Calculated properties

Compound	Space group	Method	net magnetization [μB/atom]
Zn2AlSiP4	I-42m	r²SCAN	0.00
Ag2PtBr6	C2/m	r2SCAN+rVV10	0.00
LuCr2Ga	Fm-3m	r2SCAN+rVV10	0.00
Cs2PbGeCl6	R3	r²SCAN	0.00